Relaxed structures from a DFT study of interstitial C near the interface of SiO2 on 4H-SiC(11-20)

They can include metastable forms and reference structures, such as a clean host or a free molecule. Learned potentials proposed many of the starting structures, and made any amorphous part.

A periodic cell (C81H4O57Si106), relaxed in r2SCAN:
248
Lattice="10.6618 0 0 0 10.0772 0 0.455 0.5969 26.1351" pbc="T T T"
C 8.175 2.102 0.507
Si 8.377 0.152 0.622
C 2.866 2.109 0.604
C 4.557 7.105 0.637
Si 2.834 0.195 0.664
Si 4.6 5.208 0.713
C 10.045 7.236 0.683
Si 6.366 7.665 0.651
C 6.492 9.564 0.651
Si 1.073 2.648 0.798
Si 6.379 2.699 0.768
C 0.949 4.539 0.763
C 6.358 4.582 0.816
Si 9.935 5.356 0.784
Si 1.133 7.792 0.843
C 1.075 9.694 0.9
Si 9.044 2.736 2.136
Si 5.506 0.169 2.165
Si 3.737 2.701 2.201
C 3.699 4.592 2.236
C 7.283 7.117 2.215
Si 3.73 7.745 2.237
Si 9.059 7.784 2.232
C 3.714 9.644 2.211
C 0.148 2.083 2.284
C 5.495 2.058 2.267
C 9.049 4.633 2.272
Si 1.922 5.213 2.273
Si 7.267 5.234 2.304
C 1.962 7.111 2.325
C 9.064 9.649 2.285
Si 0.16 0.205 2.391
C 2.823 2.085 3.749
C 8.159 2.099 3.725
C 6.378 9.631 3.744
Si 2.838 0.19 3.776
Si 8.144 0.2 3.77
Si 1.044 2.716 3.811
Si 6.378 2.7 3.789
C 1.044 4.598 3.815
C 6.368 4.591 3.815
Si 4.596 5.224 3.783
Si 9.93 5.23 3.811
C 4.619 7.121 3.768
C 9.936 7.127 3.779
Si 1.052 7.747 3.836
Si 6.395 7.75 3.761
C 1.068 9.633 3.869
Si 5.492 0.183 5.299
C 0.152 2.084 5.339
C 5.488 2.078 5.324
Si 3.711 2.703 5.304
Si 9.037 2.709 5.299
C 3.709 4.593 5.322
C 9.038 4.597 5.335
Si 1.936 5.226 5.346
Si 7.261 5.226 5.338
C 7.269 7.122 5.311
Si 3.721 7.745 5.313
Si 9.041 7.754 5.318
C 3.719 9.633 5.314
C 9.035 9.645 5.323
Si 0.155 0.19 5.368
C 1.944 7.117 5.353
C 2.816 2.08 6.843
C 8.146 2.083 6.846
C 4.604 7.118 6.847
Si 6.378 7.745 6.849
C 6.373 9.632 6.847
Si 2.82 0.185 6.855
Si 8.147 0.188 6.857
Si 1.038 2.707 6.877
Si 6.37 2.703 6.864
C 1.042 4.594 6.878
C 6.373 4.593 6.872
Si 4.599 5.223 6.861
Si 9.928 5.226 6.868
C 9.931 7.123 6.858
Si 1.047 7.745 6.879
C 1.042 9.633 6.892
C 5.477 2.079 8.402
C 10.805 2.082 8.418
Si 3.699 2.701 8.386
Si 9.03 2.706 8.395
C 3.707 4.59 8.398
C 9.038 4.594 8.4
Si 1.932 5.223 8.413
Si 7.262 5.224 8.404
C 1.936 7.118 8.409
C 7.267 7.119 8.387
Si 3.712 7.74 8.383
Si 9.041 7.746 8.396
C 3.703 9.628 8.392
C 9.031 9.634 8.398
Si 0.146 10.265 8.418
Si 5.479 10.261 8.389
C 2.802 2.072 9.913
C 8.134 2.079 9.935
Si 6.358 2.701 9.948
C 6.374 4.59 9.943
Si 4.598 5.217 9.935
Si 9.93 5.223 9.934
C 4.605 7.111 9.907
C 9.935 7.118 9.931
Si 1.045 7.744 9.942
Si 6.38 7.742 9.921
C 6.36 9.631 9.931
Si 2.806 10.256 9.93
Si 8.137 10.261 9.933
Si 1.028 2.704 9.963
C 1.043 4.591 9.953
C 1.027 9.635 9.954
Si 3.68 2.692 11.446
C 7.29 7.116 11.449
Si 3.714 7.725 11.435
C 5.456 2.079 11.492
C 10.784 2.093 11.524
Si 9.014 2.704 11.475
C 3.707 4.574 11.47
C 9.045 4.592 11.467
Si 1.94 5.222 11.489
Si 7.268 5.219 11.475
C 1.939 7.116 11.47
Si 9.06 7.748 11.47
C 3.689 9.615 11.468
C 9.018 9.635 11.47
Si 5.454 10.264 11.467
Si 10.793 10.271 11.492
C 2.744 2.046 12.924
C 4.657 7.046 12.904
C 8.094 2.058 13.008
C 6.386 4.581 13.03
Si 4.605 5.169 13.015
Si 9.956 5.242 12.985
C 9.959 7.124 13.016
Si 6.391 7.749 12.958
Si 1.078 7.754 13.019
C 1.006 9.631 13.026
C 6.314 9.64 12.999
Si 2.772 10.244 13.001
Si 8.092 10.238 13.002
Si 1.027 2.736 13.075
Si 6.34 2.699 13.051
C 1.087 4.633 13.061
Si 3.574 2.603 14.45
Si 3.855 7.69 14.396
Si 8.982 2.74 14.458
C 9.04 4.62 14.495
Si 7.287 5.307 14.512
C 2.076 7.215 14.534
C 7.265 7.166 14.504
Si 9.024 7.711 14.543
C 3.725 9.531 14.489
C 8.993 9.567 14.484
Si 10.703 10.227 14.528
C 5.362 2.048 14.578
C 10.728 2.047 14.6
C 3.728 4.507 14.598
Si 1.996 5.335 14.61
Si 5.453 10.23 14.59
H 8.501 9.944 15.389
H 2.875 2.088 15.643
O 4.747 7.261 15.73
O 0.964 5.065 15.839
O 3.063 9.483 15.817
O 6.197 9.466 15.844
O 5.471 2.7 15.894
O 6.428 5.015 15.874
Si 10.018 5.32 15.933
O 9.699 6.93 15.871
O 0.565 9.475 15.882
O 8.459 2.345 15.982
O 0.348 2.437 16.009
Si 4.981 4.291 16.004
Si 6.282 7.816 15.959
Si 1.786 8.412 15.961
Si 9.694 2.806 16.96
O 9.61 4.426 17.239
O 1.651 7.587 17.331
O 4.317 4.604 17.433
O 6.901 7.452 17.41
O 9.701 2.053 18.355
Si 1.683 7.749 18.931
Si 7.088 8.099 18.887
O 8.533 8.843 18.943
Si 4.503 4.24 18.989
O 5.788 9.048 19.104
O 3.259 7.973 19.238
O 3.991 2.755 19.28
O 6.073 4.281 19.343
O 0.571 8.867 19.323
O 3.617 10.379 19.607
O 1.334 6.416 19.792
Si 4.352 8.99 19.841
Si 9.292 2.057 19.915
O 3.679 5.254 19.916
Si 9.771 9.148 19.962
O 7.736 2.403 20.112
O 7.063 7.032 20.09
Si 3.282 1.705 20.251
O 1.697 1.998 20.25
O 9.651 0.595 20.455
Si 6.839 3.636 20.616
O 10.12 3.14 20.78
Si 2.394 5.687 20.788
Si 0.962 2.96 21.312
O 7.675 4.831 21.291
O 9.624 8.281 21.309
O 1.669 4.403 21.432
O 4.576 8.627 21.4
Si 7.013 6.282 21.518
O 5.79 3.179 21.73
O 3.728 1.706 21.805
O 2.908 6.647 21.996
O 5.493 6.256 22.09
Si 4.327 7.35 22.365
Si 5.008 2.152 22.677
O 7.87 6.984 22.675
Si 8.85 8.248 22.716
O 1.046 2.272 22.788
O 5.935 0.905 23.036
O 7.991 9.566 23.049
O 4.372 7.893 23.889
O 9.956 7.927 23.861
Si 7.239 0.613 23.966
O 8.165 1.966 23.961
O 4.534 2.887 24.027
Si 0.915 3.13 24.138
O 10.1 3.756 24.097
O 2.253 4.034 24.354
O 7.633 4.53 24.433
Si 8.685 3.277 24.765
O 0.596 9.931 24.936
Si 3.68 3.672 25.128
Si 10.088 8.744 25.222
Si 3.963 8.393 25.364
O 8.858 9.768 25.433
O 6.475 10.491 25.42
O 4.348 5.106 25.524
Si 7.777 5.772 25.506
O 7.442 7.391 25.464
O 3.85 10.034 25.495
O 0.901 2.375 25.606
H 6.051 2.867 25.743
O 9.389 5.646 25.689
O 2.433 7.868 25.666
H 1.926 5.538 26.028
C 0.467 10.636 26.085

A periodic cell (C81H4O57Si106, charge +1, net moment 1 μB), relaxed in r2SCAN:
248
Lattice="10.6618 0 0 0 10.0772 0 0.455 0.5969 26.1351" pbc="T T T"
C 8.139 2.113 0.512
C 2.862 2.095 0.589
C 6.475 9.524 0.616
Si 2.934 0.198 0.672
Si 8.176 0.21 0.714
Si 4.604 5.191 0.721
C 4.581 7.08 0.653
C 10.074 7.229 0.702
Si 6.372 7.632 0.673
Si 1.058 2.651 0.772
Si 6.362 2.729 0.767
C 0.968 4.543 0.771
C 6.368 4.602 0.817
Si 9.95 5.337 0.791
C 1.157 9.602 0.8
Si 1.178 7.694 0.869
Si 9.047 2.738 2.139
Si 5.516 0.165 2.182
Si 3.733 2.693 2.201
C 3.713 4.576 2.241
C 7.301 7.12 2.223
Si 9.071 7.788 2.236
C 3.749 9.629 2.219
C 9.07 9.672 2.233
Si 0.168 0.209 2.284
C 0.158 2.075 2.261
C 5.497 2.053 2.259
C 9.059 4.63 2.272
Si 1.94 5.187 2.288
Si 7.278 5.233 2.313
C 1.998 7.079 2.348
Si 3.758 7.726 2.251
C 2.829 2.077 3.743
C 8.169 2.101 3.719
C 6.406 9.628 3.735
Si 2.849 0.186 3.769
Si 8.171 0.209 3.774
Si 1.051 2.704 3.806
Si 6.385 2.697 3.791
C 1.051 4.586 3.814
C 6.381 4.587 3.815
Si 4.61 5.214 3.792
Si 9.941 5.226 3.815
C 4.64 7.113 3.773
C 9.947 7.13 3.772
Si 1.065 7.739 3.834
Si 6.412 7.744 3.776
C 1.07 9.628 3.78
Si 0.168 0.187 5.33
Si 5.502 0.183 5.299
C 0.162 2.078 5.326
C 5.497 2.075 5.317
Si 3.719 2.7 5.305
Si 9.049 2.71 5.301
C 3.718 4.589 5.32
C 9.049 4.596 5.332
Si 1.945 5.219 5.349
Si 7.272 5.222 5.346
C 1.953 7.115 5.346
C 7.283 7.118 5.312
Si 3.731 7.739 5.318
Si 9.054 7.749 5.322
C 3.727 9.628 5.3
C 9.052 9.64 5.306
C 2.825 2.077 6.836
C 8.156 2.081 6.838
C 4.613 7.115 6.845
C 6.383 9.63 6.837
Si 2.831 0.183 6.85
Si 8.158 0.188 6.853
Si 1.048 2.703 6.874
Si 6.379 2.701 6.865
C 1.051 4.59 6.873
C 6.382 4.59 6.87
Si 4.607 5.22 6.866
Si 9.938 5.224 6.872
C 9.942 7.121 6.853
Si 1.057 7.742 6.878
Si 6.388 7.742 6.854
C 1.053 9.631 6.858
C 0.153 2.08 8.408
C 5.486 2.077 8.396
Si 3.708 2.7 8.386
Si 9.039 2.705 8.395
C 3.715 4.588 8.394
C 9.046 4.593 8.397
Si 1.941 5.221 8.415
Si 7.271 5.222 8.408
C 1.944 7.117 8.402
C 7.275 7.117 8.384
Si 3.72 7.739 8.385
Si 9.049 7.744 8.396
C 3.712 9.627 8.383
C 9.041 9.633 8.386
Si 0.155 10.264 8.403
Si 5.487 10.26 8.388
C 2.81 2.071 9.908
C 8.143 2.079 9.928
Si 6.367 2.701 9.948
C 1.05 4.59 9.948
C 6.381 4.589 9.941
Si 4.606 5.217 9.938
Si 9.938 5.223 9.935
C 4.612 7.111 9.904
C 9.943 7.118 9.926
Si 1.052 7.744 9.941
Si 6.387 7.741 9.923
C 1.035 9.635 9.938
C 6.369 9.63 9.924
Si 2.813 10.256 9.927
Si 8.145 10.261 9.929
Si 1.036 2.703 9.961
Si 3.688 2.693 11.445
C 7.297 7.117 11.447
Si 3.721 7.726 11.436
C 5.464 2.079 11.487
C 10.792 2.093 11.517
Si 9.022 2.704 11.474
C 3.714 4.575 11.467
C 9.052 4.592 11.464
Si 1.947 5.223 11.489
Si 7.275 5.22 11.477
C 1.946 7.117 11.466
Si 9.067 7.748 11.47
C 3.696 9.616 11.462
C 9.025 9.635 11.462
Si 5.461 10.265 11.465
Si 10.8 10.271 11.485
C 2.751 2.047 12.92
C 4.662 7.048 12.903
C 8.101 2.06 13.004
C 6.392 4.583 13.029
Si 4.611 5.171 13.015
Si 9.962 5.243 12.986
C 9.965 7.126 13.014
Si 1.083 7.756 13.019
Si 6.397 7.751 12.958
C 1.012 9.632 13.018
C 6.32 9.642 12.995
Si 2.777 10.246 12.999
Si 8.098 10.24 12.998
Si 1.034 2.738 13.074
Si 6.347 2.701 13.05
C 1.093 4.634 13.058
Si 3.579 2.605 14.448
Si 3.86 7.692 14.397
Si 8.988 2.742 14.457
C 9.045 4.622 14.494
Si 7.293 5.309 14.514
C 2.081 7.218 14.535
C 7.271 7.169 14.504
Si 9.03 7.714 14.542
C 3.73 9.534 14.488
C 8.999 9.569 14.479
Si 10.708 10.231 14.523
C 10.734 2.049 14.598
C 5.368 2.052 14.576
C 3.733 4.51 14.595
Si 2.001 5.337 14.61
Si 5.458 10.234 14.588
H 8.506 9.949 15.382
H 2.878 2.089 15.639
O 4.753 7.265 15.73
O 0.97 5.066 15.839
O 3.07 9.486 15.816
O 6.204 9.471 15.841
O 5.475 2.705 15.892
O 6.432 5.02 15.876
Si 10.024 5.322 15.933
O 9.706 6.933 15.869
O 0.57 9.481 15.876
O 8.464 2.346 15.98
O 0.353 2.437 16.008
Si 4.984 4.296 16.001
Si 6.287 7.823 15.958
Si 1.79 8.418 15.962
Si 9.699 2.808 16.958
O 9.615 4.427 17.238
O 1.644 7.606 17.341
O 4.315 4.613 17.429
O 6.903 7.47 17.414
O 9.7 2.058 18.359
Si 1.671 7.752 18.941
Si 7.077 8.115 18.89
Si 4.489 4.242 18.982
O 8.524 8.853 18.978
O 5.773 9.06 19.114
O 3.992 2.746 19.258
O 3.248 7.965 19.26
O 6.057 4.304 19.351
O 0.562 8.867 19.357
O 3.583 10.375 19.633
O 1.315 6.417 19.798
Si 4.337 8.992 19.849
Si 9.283 2.071 19.913
O 3.649 5.231 19.923
Si 9.763 9.163 19.99
O 7.725 2.417 20.109
O 7.05 7.044 20.091
Si 3.252 1.72 20.231
O 1.671 2.027 20.244
O 9.639 0.614 20.473
Si 6.837 3.656 20.609
O 10.097 3.153 20.794
Si 2.371 5.685 20.792
Si 0.939 2.972 21.324
O 7.674 4.846 21.299
O 9.619 8.324 21.365
O 4.572 8.628 21.412
O 1.641 4.416 21.464
Si 6.997 6.291 21.511
O 5.79 3.197 21.73
O 3.683 1.756 21.793
O 2.893 6.647 22.002
O 5.476 6.237 22.076
Si 4.32 7.338 22.354
Si 4.97 2.184 22.646
O 7.818 7.028 22.683
Si 8.815 8.273 22.748
O 1.018 2.282 22.808
O 5.872 0.905 22.998
O 8.011 9.607 23.146
Si 7.181 0.683 23.906
O 8.088 2.032 23.921
O 4.398 7.863 23.892
O 9.863 7.952 23.948
O 4.53 2.89 24.025
Si 0.874 3.163 24.145
O 10.057 3.795 24.052
O 2.238 4.035 24.363
O 7.613 4.574 24.432
Si 8.656 3.311 24.734
O 0.846 9.73 24.692
Si 3.67 3.675 25.117
Si 10.141 8.757 25.282
Si 4.013 8.343 25.371
O 6.526 10.48 25.389
O 4.347 5.102 25.531
Si 7.793 5.796 25.509
O 7.499 7.43 25.484
O 3.939 9.988 25.521
O 0.763 2.456 25.63
O 9.279 10.091 25.558
C 1.403 10.426 25.563
H 6.043 2.894 25.736
O 9.402 5.644 25.695
O 2.483 7.813 25.684
H 1.942 5.539 26.033

A periodic cell (C81H4O57Si106, charge +1, net moment 1 μB), relaxed in r2SCAN:
248
Lattice="10.6618 0 0 0 10.0772 0 0.455 0.5969 26.1351" pbc="T T T"
C 8.117 2.097 0.54
C 2.862 2.066 0.612
C 6.445 9.513 0.625
Si 2.908 0.157 0.699
Si 8.145 0.195 0.742
C 0.943 4.51 0.733
Si 4.585 5.181 0.716
C 4.559 7.065 0.655
C 10.075 7.262 0.683
Si 6.352 7.619 0.663
Si 1.088 2.625 0.813
Si 6.344 2.723 0.782
C 6.353 4.593 0.807
Si 9.939 5.366 0.764
C 1.142 9.653 0.85
Si 1.169 7.761 0.855
Si 9.031 2.744 2.146
Si 5.498 0.15 2.195
Si 3.725 2.683 2.223
C 3.696 4.566 2.241
C 7.288 7.117 2.216
Si 9.065 7.788 2.222
C 3.743 9.612 2.243
Si 0.157 0.193 2.313
C 5.483 2.043 2.27
C 0.137 2.069 2.257
C 9.051 4.638 2.255
Si 1.923 5.186 2.276
Si 7.265 5.233 2.305
C 1.976 7.081 2.332
Si 3.743 7.713 2.256
C 9.05 9.671 2.253
C 8.158 2.1 3.725
C 6.395 9.623 3.745
Si 2.835 0.172 3.782
Si 8.157 0.204 3.786
C 2.813 2.067 3.752
Si 1.039 2.703 3.811
Si 6.375 2.693 3.798
C 1.037 4.583 3.807
C 6.37 4.582 3.81
Si 4.598 5.208 3.793
Si 9.926 5.227 3.808
C 4.628 7.104 3.778
C 9.932 7.127 3.769
Si 1.051 7.732 3.832
Si 6.401 7.738 3.774
C 1.057 9.621 3.809
Si 0.157 0.179 5.346
Si 5.491 0.175 5.307
C 0.149 2.073 5.327
C 5.485 2.069 5.322
Si 3.707 2.693 5.313
Si 9.037 2.707 5.306
C 3.706 4.582 5.321
C 9.039 4.593 5.329
Si 1.934 5.215 5.346
Si 7.261 5.218 5.344
C 1.941 7.108 5.346
C 7.272 7.113 5.313
Si 3.721 7.732 5.322
Si 9.042 7.744 5.322
C 3.716 9.621 5.312
C 9.04 9.636 5.316
C 2.814 2.071 6.843
C 8.146 2.077 6.842
C 4.603 7.109 6.849
C 6.373 9.624 6.845
Si 2.82 0.176 6.86
Si 8.148 0.182 6.86
Si 1.038 2.698 6.876
Si 6.368 2.696 6.869
C 1.041 4.585 6.872
C 6.372 4.585 6.87
Si 4.597 5.214 6.867
Si 9.928 5.22 6.871
C 9.932 7.116 6.854
Si 1.047 7.737 6.88
Si 6.378 7.736 6.856
C 1.042 9.625 6.871
C 5.476 2.072 8.401
C 10.805 2.075 8.411
Si 3.698 2.694 8.391
Si 9.03 2.7 8.398
C 3.706 4.582 8.397
C 9.037 4.588 8.397
Si 1.931 5.216 8.416
Si 7.262 5.217 8.409
C 1.935 7.111 8.405
C 7.266 7.112 8.387
Si 3.711 7.733 8.39
Si 9.04 7.739 8.399
C 3.703 9.621 8.391
C 9.031 9.627 8.393
Si 0.146 10.258 8.412
Si 5.478 10.254 8.394
C 2.801 2.066 9.913
C 8.134 2.074 9.931
C 6.373 4.584 9.943
Si 4.597 5.212 9.94
Si 9.929 5.218 9.936
C 4.604 7.105 9.909
C 9.934 7.113 9.929
Si 1.044 7.738 9.945
Si 6.379 7.736 9.927
C 1.027 9.63 9.946
C 6.36 9.625 9.93
Si 2.805 10.251 9.934
Si 8.136 10.255 9.934
Si 1.028 2.698 9.963
Si 6.358 2.696 9.952
C 1.042 4.585 9.95
Si 3.68 2.688 11.449
Si 3.713 7.721 11.441
C 5.456 2.074 11.491
C 10.784 2.088 11.52
Si 9.014 2.7 11.474
C 3.706 4.57 11.471
C 9.044 4.587 11.466
Si 1.939 5.218 11.492
Si 7.267 5.215 11.48
C 1.938 7.112 11.47
C 7.289 7.112 11.452
Si 9.059 7.743 11.473
C 3.688 9.611 11.468
C 9.017 9.63 11.467
Si 5.453 10.259 11.47
Si 10.792 10.266 11.491
C 2.744 2.042 12.925
C 4.655 7.043 12.909
C 8.092 2.055 13.002
C 6.385 4.578 13.033
Si 4.604 5.166 13.019
Si 9.956 5.239 12.987
C 9.958 7.121 13.017
Si 6.39 7.746 12.964
Si 1.077 7.751 13.024
C 1.005 9.627 13.024
C 6.313 9.637 13.001
Si 2.771 10.241 13.005
Si 8.091 10.234 13.002
Si 1.027 2.733 13.075
Si 6.339 2.696 13.053
C 1.087 4.629 13.062
Si 3.855 7.687 14.404
Si 3.572 2.6 14.453
Si 8.98 2.738 14.451
C 9.039 4.617 14.495
Si 7.287 5.305 14.516
C 2.075 7.213 14.542
C 7.264 7.165 14.511
Si 9.024 7.708 14.546
C 3.724 9.529 14.494
C 8.992 9.564 14.483
Si 10.701 10.225 14.527
C 5.361 2.047 14.58
C 10.725 2.043 14.595
C 3.726 4.505 14.601
Si 1.994 5.333 14.615
Si 5.452 10.23 14.594
H 8.5 9.943 15.387
H 2.871 2.085 15.644
O 4.75 7.262 15.74
O 0.963 5.061 15.844
O 3.064 9.482 15.822
O 6.199 9.469 15.848
O 5.469 2.701 15.896
O 6.428 5.016 15.88
Si 10.017 5.315 15.935
O 9.699 6.927 15.873
O 0.564 9.476 15.882
O 8.449 2.341 15.969
O 0.342 2.434 16.004
Si 4.981 4.292 16.004
Si 6.284 7.821 15.969
Si 1.785 8.414 15.969
Si 9.683 2.8 16.948
O 9.605 4.418 17.239
O 4.321 4.61 17.438
O 6.904 7.476 17.429
O 1.649 7.604 17.351
O 9.675 2.031 18.337
Si 7.091 8.127 18.903
Si 4.517 4.224 18.983
Si 1.685 7.747 18.951
O 8.537 8.873 18.978
O 5.781 9.067 19.13
O 4.104 2.695 19.237
O 3.269 7.939 19.265
O 6.077 4.343 19.367
O 0.579 8.867 19.366
O 3.552 10.35 19.648
O 1.329 6.414 19.814
Si 9.277 2.07 19.893
O 3.629 5.156 19.94
Si 4.342 8.984 19.858
Si 9.779 9.173 19.993
O 7.724 2.419 20.112
O 7.086 7.067 20.116
Si 3.288 1.725 20.207
O 1.723 2.112 20.167
O 9.665 0.629 20.473
Si 6.85 3.669 20.617
O 10.107 3.179 20.729
Si 2.38 5.677 20.81
Si 0.944 2.997 21.259
O 7.703 4.848 21.306
O 9.627 8.338 21.366
O 4.58 8.629 21.421
O 1.619 4.436 21.512
Si 7.045 6.301 21.531
O 5.806 3.207 21.741
O 3.692 1.773 21.778
O 2.931 6.629 22.009
O 5.523 6.257 22.098
Si 4.347 7.34 22.367
Si 4.983 2.181 22.64
O 0.982 2.221 22.71
O 7.895 6.999 22.707
Si 8.854 8.279 22.767
O 5.877 0.899 22.994
O 7.994 9.585 23.148
Si 7.177 0.663 23.917
O 8.089 2.012 23.929
O 4.405 7.865 23.902
O 9.93 8.024 23.949
O 4.537 2.877 24.024
Si 0.887 2.987 24.099
O 10.119 3.672 24.231
O 2.201 3.864 24.432
O 7.64 4.539 24.436
O 0.826 9.909 24.716
Si 8.64 3.26 24.791
Si 3.685 3.616 25.148
Si 10.226 8.877 25.257
Si 3.993 8.348 25.375
O 6.511 10.487 25.398
O 4.31 5.072 25.535
Si 7.784 5.79 25.496
O 7.456 7.414 25.467
O 3.945 9.985 25.547
C 1.315 0.644 25.634
O 0.842 2.066 25.561
O 9.226 10.108 25.571
H 6.032 2.882 25.747
O 9.393 5.665 25.672
O 2.459 7.836 25.671
H 1.932 5.507 26.005

A periodic cell (C81H4O57Si106, charge +1, net moment 1 μB), relaxed in r2SCAN:
248
Lattice="10.6618 0 0 0 10.0772 0 0.455 0.5969 26.1351" pbc="T T T"
C 0.947 9.071 0.006
C 8.144 2.096 0.522
C 2.901 2.131 0.58
C 4.602 7.074 0.649
C 6.472 9.511 0.626
Si 2.972 0.243 0.664
Si 8.185 0.192 0.703
Si 4.61 5.184 0.721
C 10.027 7.136 0.681
Si 1.191 7.374 0.716
Si 6.389 7.62 0.675
Si 1.053 2.604 0.783
Si 6.365 2.709 0.774
C 0.949 4.503 0.796
C 6.366 4.583 0.822
Si 9.909 5.262 0.804
C 1.151 10.047 0.894
Si 5.521 0.154 2.192
Si 3.744 2.696 2.207
Si 9.03 2.729 2.162
C 3.715 4.574 2.245
C 7.303 7.109 2.23
Si 3.752 7.724 2.228
Si 9.082 7.76 2.232
C 3.747 9.627 2.211
C 9.073 9.654 2.236
C 5.501 2.042 2.271
C 0.136 2.113 2.311
C 9.034 4.61 2.295
Si 1.941 5.16 2.299
Si 7.266 5.224 2.321
C 1.986 7.073 2.303
Si 0.137 0.261 2.384
C 2.825 2.078 3.744
C 8.16 2.085 3.736
C 6.401 9.618 3.745
Si 2.845 0.187 3.773
Si 8.163 0.193 3.782
Si 1.048 2.716 3.831
Si 6.381 2.689 3.803
C 1.049 4.591 3.831
C 6.372 4.58 3.823
Si 4.604 5.214 3.797
Si 9.935 5.219 3.824
C 4.628 7.113 3.764
C 9.945 7.12 3.773
Si 1.057 7.737 3.809
Si 6.406 7.736 3.776
C 1.067 9.625 3.82
Si 5.499 0.178 5.307
C 0.159 2.074 5.344
C 5.491 2.07 5.326
Si 3.715 2.697 5.311
Si 9.044 2.702 5.313
C 3.714 4.587 5.325
C 9.045 4.589 5.34
C 1.949 7.117 5.332
C 7.279 7.112 5.315
Si 3.727 7.739 5.314
Si 9.051 7.742 5.325
C 3.724 9.627 5.303
C 9.049 9.633 5.315
Si 0.166 0.182 5.36
Si 1.943 5.224 5.358
Si 7.268 5.217 5.352
C 2.822 2.074 6.842
C 8.152 2.076 6.848
C 4.609 7.112 6.843
C 6.38 9.625 6.844
Si 2.828 0.181 6.857
Si 8.154 0.182 6.861
Si 1.046 2.701 6.887
Si 6.375 2.697 6.873
C 1.049 4.59 6.88
C 6.378 4.586 6.876
Si 4.605 5.217 6.87
Si 9.935 5.22 6.879
C 9.94 7.116 6.855
Si 1.055 7.739 6.875
Si 6.385 7.738 6.857
C 1.052 9.626 6.877
C 0.15 2.077 8.418
C 5.483 2.074 8.403
Si 3.706 2.697 8.392
Si 9.036 2.701 8.404
C 3.713 4.585 8.399
C 9.044 4.589 8.402
Si 1.939 5.219 8.421
Si 7.269 5.219 8.413
C 1.942 7.114 8.402
C 7.273 7.114 8.387
Si 3.718 7.736 8.386
Si 9.047 7.74 8.4
C 3.71 9.624 8.387
C 9.039 9.629 8.393
Si 0.153 10.261 8.416
Si 5.485 10.257 8.395
C 2.808 2.069 9.913
C 8.14 2.076 9.936
C 6.379 4.586 9.945
Si 4.604 5.214 9.941
Si 9.936 5.22 9.94
C 4.61 7.108 9.906
C 9.941 7.115 9.929
Si 1.051 7.741 9.943
Si 6.385 7.738 9.926
C 1.034 9.632 9.947
C 6.366 9.627 9.929
Si 2.811 10.254 9.933
Si 8.143 10.258 9.935
Si 1.034 2.701 9.969
Si 6.364 2.698 9.955
C 1.048 4.588 9.954
C 7.295 7.114 11.449
Si 3.719 7.724 11.438
C 5.462 2.077 11.493
C 10.79 2.091 11.523
Si 3.686 2.69 11.45
Si 9.02 2.702 11.481
C 3.712 4.572 11.47
C 9.05 4.589 11.469
Si 1.945 5.22 11.494
Si 7.273 5.217 11.481
C 1.944 7.114 11.468
Si 9.065 7.746 11.473
C 3.694 9.613 11.466
C 9.023 9.632 11.468
Si 5.459 10.262 11.47
Si 10.798 10.269 11.492
C 2.75 2.045 12.924
C 4.661 7.046 12.904
C 8.1 2.058 13.011
C 6.391 4.58 13.032
Si 4.61 5.169 13.018
Si 9.961 5.24 12.989
C 9.964 7.123 13.016
Si 6.395 7.749 12.96
Si 1.082 7.754 13.021
C 1.01 9.63 13.023
C 6.318 9.64 12.999
Si 2.776 10.244 13.003
Si 8.096 10.238 13.004
Si 1.033 2.736 13.077
Si 6.346 2.698 13.056
C 1.092 4.632 13.062
Si 3.858 7.69 14.398
Si 3.578 2.603 14.453
Si 8.987 2.74 14.464
C 9.045 4.62 14.498
Si 7.293 5.307 14.515
C 2.079 7.215 14.536
C 7.27 7.166 14.502
Si 9.029 7.712 14.544
C 3.728 9.531 14.492
C 8.998 9.567 14.483
Si 10.707 10.229 14.527
C 10.734 2.048 14.6
C 5.367 2.05 14.581
C 3.732 4.508 14.596
Si 2 5.336 14.613
Si 5.456 10.232 14.593
H 8.506 9.945 15.388
H 2.878 2.088 15.644
O 4.752 7.261 15.73
O 0.969 5.066 15.841
O 3.069 9.48 15.82
O 6.203 9.467 15.843
O 5.472 2.705 15.896
O 6.432 5.018 15.876
Si 10.024 5.322 15.937
O 9.704 6.932 15.871
O 0.57 9.48 15.88
O 8.469 2.343 15.988
O 0.358 2.439 16.007
Si 4.983 4.297 16.002
Si 6.286 7.819 15.955
Si 1.787 8.415 15.964
Si 9.708 2.808 16.962
O 9.617 4.427 17.241
O 1.635 7.599 17.34
O 4.312 4.625 17.426
O 6.907 7.46 17.407
O 9.728 2.058 18.361
Si 1.664 7.755 18.94
Si 7.078 8.123 18.875
O 8.518 8.874 18.95
Si 4.484 4.247 18.977
O 5.768 9.063 19.086
O 3.995 2.746 19.238
O 3.242 7.971 19.248
O 6.05 4.31 19.349
O 0.554 8.871 19.35
O 3.578 10.38 19.626
O 1.311 6.426 19.805
Si 4.336 8.997 19.829
Si 9.294 2.075 19.911
O 3.639 5.229 19.92
Si 9.752 9.17 19.973
O 7.733 2.422 20.078
O 7.061 7.058 20.081
Si 3.251 1.729 20.217
O 1.673 2.044 20.231
O 9.637 0.616 20.472
Si 6.845 3.654 20.594
O 10.099 3.151 20.805
Si 2.369 5.692 20.796
Si 0.945 2.977 21.327
O 7.687 4.846 21.273
O 9.577 8.321 21.337
O 4.588 8.627 21.387
O 1.637 4.426 21.469
Si 7.003 6.286 21.49
O 5.819 3.181 21.728
O 3.686 1.777 21.776
O 5.477 6.221 22.038
O 2.903 6.658 22
Si 4.34 7.338 22.329
Si 4.968 2.191 22.64
O 7.808 7.012 22.679
Si 8.79 8.27 22.728
O 1.045 2.276 22.802
O 5.836 0.895 23.016
O 7.966 9.586 23.143
Si 7.144 0.657 23.92
O 4.469 7.88 23.859
O 9.868 7.962 23.899
O 8.058 1.998 23.955
O 4.529 2.907 24.014
O 10.049 3.74 24.034
Si 0.882 3.137 24.151
O 2.234 4.047 24.355
O 7.596 4.542 24.429
Si 8.653 3.284 24.738
O 0.91 9.615 24.94
Si 3.669 3.704 25.099
Si 4.024 8.262 25.348
Si 10.129 8.719 25.262
O 6.469 10.439 25.402
O 4.369 5.116 25.516
Si 7.785 5.763 25.506
O 7.52 7.404 25.493
O 3.782 9.9 25.536
O 9.245 10.04 25.547
O 0.794 2.447 25.626
O 2.59 7.47 25.606
H 6.043 2.866 25.748
O 9.392 5.561 25.689
H 1.907 5.464 26.035
